DFT results

Task: estimate the PBE+D3 result for a B_C center (site 1 of 5) in ordered Sn0.2Si0.8C (space group P3m1, trigonal) (5% B) (remark: doubtful).
Answer: M_tot per cell 0.000 μ_B and largest single-site spin moment (m_max) 0.000 μ_B

Q: What does PBE give for a N_O center in alpha-quartz GeO2 (space group P3_121, trigonal) (1 in 18)?
A: The M_tot per cell is 1 μ_B and the largest single-site spin moment (m_max) is 0.306 μ_B.

Q: What does PBE give for a neutral V_Si center (site 3 of 3) in ZrSi5C6 (space group R3, rhombohedral) (24-atom cell) (remark: doubtful: the moment doesn't fit the electron count, so bands are partly filled on this k-mesh)?
A: The M_tot per cell is 1.842 μ_B and the largest single-site spin moment (m_max) is 0.193 μ_B.

Q: What does PBE give for a C_N center (site 3 of 4) in Mg2GeSiN4 (space group Pc, monoclinic) (1 in 16)?
A: The M_tot per cell is 0.998 μ_B and the largest single-site spin moment (m_max) is 0.338 μ_B.

Task: estimate the HSE06 result for a neutral Ge vacancy (site 4 of 5) in Sn2Si3Ge5 (space group Cm) (30-atom cell).
Answer: M_tot per cell 2 μ_B and largest single-site spin moment (m_max) 0.151 μ_B

Q: What does LDA give for a neutral C_i center in NiPS3 (space group C2/m, monoclinic) (30-atom cell)?
A: The M_tot per cell is 0.025 μ_B and the largest single-site spin moment (m_max) is 0.932 μ_B.

Q: What does RPBE give for a C_N center (next to 3 Si) in ordered Ge1.5Si1.5N4 (space group P-6, hexagonal) (12.5% C) (remark: doubtful)?
A: The M_tot per cell is 0.111 μ_B and the largest single-site spin moment (m_max) is 0.043 μ_B.

Task: estimate the PBE result for a neutral V_Ga center in ordered In1.5Ga0.5O3 (space group R3, rhombohedral) (40-atom cell).
Answer: M_tot per cell 2.999 μ_B and largest single-site spin moment (m_max) 0.330 μ_B

Q: What does PBEsol give for a neutral S_i center in ordered MnS0.5Se0.5 (space group R-3m, rhombohedral) (28-atom cell)?
A: The M_tot per cell is 0.000 μ_B and the largest single-site spin moment (m_max) is 3.825 μ_B.

Q: What does PBE+D3(BJ) give for a N_S center (site 3 of 4) in WMoS2Se2 (space group Pm, monoclinic) (12.5% N) (remark: doubtful)?
A: The M_tot per cell is 0.103 μ_B and the largest single-site spin moment (m_max) is 0.017 μ_B.

Task: estimate the LDA (VWN) result for a Cd_Ga center in zinc blende GaSb (space group F-43m, cubic) (25% Cd) (remark: doubtful).
Answer: M_tot per cell 0.000 μ_B and largest single-site spin moment (m_max) 0.000 μ_B

Q: What does PBEsol give for a neutral Al vacancy (site 2 of 3) in InAl3N4 (space group P3m1) (32-atom cell) (remark: doubtful: the moment doesn't fit the electron count, so bands are partly filled on this k-mesh)?
A: The M_tot per cell is 2.751 μ_B and the largest single-site spin moment (m_max) is 0.433 μ_B.

Task: estimate the PBEsol result for a neutral V_O center (next to 1 Mo) in ordered W0.5Mo0.5O3 (space group P4mm, tetragonal) (32-atom cell) (remark: doubtful).
Answer: M_tot per cell 0.444 μ_B and largest single-site spin moment (m_max) 0.148 μ_B

Task: estimate the PBEsol result for a Sb_Se center in BeCdSeTe (space group P3m1, trigonal) (11.1% Sb) (remark: doubtful: the moment doesn't fit the electron count, so bands are partly filled on this k-mesh).
Answer: M_tot per cell 0.503 μ_B and largest single-site spin moment (m_max) 0.096 μ_B

Task: estimate the PBE result for a neutral Al vacancy (site 1 of 2) in Ga2AlN3 (space group P3m1) (36-atom cell) (remark: doubtful: the moment doesn't fit the electron count, so bands are partly filled on this k-mesh).
Answer: M_tot per cell 2.102 μ_B and largest single-site spin moment (m_max) 0.465 μ_B

Task: estimate the SCAN result for a neutral V_Ge center (site 1 of 2) in Ge3N4 (space group P31c, trigonal) (28-atom cell).
Answer: M_tot per cell 4 μ_B and largest single-site spin moment (m_max) 0.655 μ_B

Task: estimate the PW91 result for N substituting for O (site 1 of 2) in HfZrSi2O8 (space group I-4) (1 in 16).
Answer: M_tot per cell 1 μ_B and largest single-site spin moment (m_max) 0.640 μ_B

Q: What does PBE give for a Na_Mg center in K2NiF4-type Rb2MgF4 (1 in 5)?
A: The M_tot per cell is 1 μ_B and the largest single-site spin moment (m_max) is 0.125 μ_B.

Q: What does BLYP give for N substituting for O (site 2 of 3) in Ta2O5 (space group Cmmm) (5% N)?
A: The M_tot per cell is 1.002 μ_B and the largest single-site spin moment (m_max) is 0.462 μ_B.

Q: What does PBE give for a neutral V_Mg center (site 1 of 2) in Mg4MnO5 (space group R-3m, rhombohedral) (40-atom cell)?
A: The M_tot per cell is 18 μ_B.

Q: What does r2SCAN give for Si substituting for B in a sheet of BN (25% Si)?
A: The M_tot per cell is 1 μ_B and the largest single-site spin moment (m_max) is 0.097 μ_B.

Task: estimate the PBEsol result for a Ga_Si center (site 1 of 2) in alpha-Si3N4 (1 in 12) (remark: doubtful).
Answer: M_tot per cell 0.500 μ_B and largest single-site spin moment (m_max) 0.090 μ_B

Task: estimate the PBE result for a neutral V_Li center (6-fold site) in Li4NI (space group R-3m, rhombohedral) (24-atom cell) (remark: doubtful).
Answer: M_tot per cell 1 μ_B

Task: estimate the PBEsol result for a neutral Nb vacancy in Li2TaNbO6 (space group R3) (40-atom cell).
Answer: M_tot per cell 5 μ_B and largest single-site spin moment (m_max) 0.847 μ_B